* reaction AlH2(Cp)* → AlH2* + (Cp)* on Al-terminated NiAl(100): RPBE//rev-vdW-DF2 (remark: an adsorbate's ring lies on the surface, and has nearly left its metal; the barrier may be far too high, as the top wasn't joined to the reactant; no saddle, as the path falls straight to the products) energy of the proposed path's top above the adsorbed reactant 0.45 eV